{"formula": "gaseous HfCl2(NH2)2", "case": "name: diamidodichlorohafnium", "xc": "ωB97M-V//ωB97X-D3(BJ)", "remark": "not checked against measurements", "vertical ionization energy [eV]": 9.94, "adiabatic ionization energy [eV]": 9.23, "adiabatic electron affinity [eV]": 0.20, "anion vertical detachment energy [eV]": 1.72}